Crystal & Symmetry & System & Method & Remark & A$_{iso}$(⁶⁹Ga) [MHz] & b(⁶⁹Ga) (axial hf term, A∥ = a + 2b) [MHz] \\
\hline
gallium monophosphide (GaP) & - & complex formed by a nitrogen substitutional on phosphorus and a silicon substitutional on gallium, charge 0, spin 1/2, about Cs symmetry, nucleus: Ga with 1 N at 2.14 Å and 3 P at 2.39 to 2.40 Å, 3.32 Å from the atom with the most spin, mean of 2 alike & PBEsol on HSE06 geometries & probably depends on the cell's size; the isotropic part lacks core polarization & 443 & 8.84 \\
gallium mononitride (GaN) & - & complex formed by an iron substitutional on gallium and a scandium substitutional on gallium, charge +1, spin 2, about C1 symmetry, nucleus: Ga with 4 N at 1.93 to 2.01 Å, 3.15 Å from the atom with the most spin & r²SCAN on HSE06 geometries & the isotropic part lacks core polarization; in a test radical the isotropic part was over 25% off the all-electron value & 18.1 & -0.21 \\
beta-Ga2O3 & C2/m & Hf on Ga's site next to Li on Ga's site, charge 0, spin 1/2, on the Ga site with 6 O at a mean 2.00 Å and the Ga site with 6 O at a mean 2.00 Å, about C1 symmetry, nucleus: Ga with 4 O at 1.80 to 1.88 Å, 3.3 Å from the atom with the most spin & PBEsol on HSE06 geometries & the isotropic part lacks core polarization & -22.8 & 0.66 \\
gallium monoarsenide (GaAs) & - & complex formed by a beryllium substitutional on gallium and an oxygen substitutional on arsenic, charge -1, spin 1/2, about Cs symmetry, nucleus: Ga with 4 As at 2.44 to 2.46 Å, 4.06 Å from the atom with the most spin & PBEsol on HSE06 geometries & this charge is never the stable one; the isotropic part lacks core polarization & 97.7 & 5.32 \\